| Formula | Symmetry | System | Functional | Volume [Å³/atom] |
|---|---|---|---|---|
| NbMoSe2Te2 | #187 | at 3 GPa | vdW-DF-cx | 22.0 |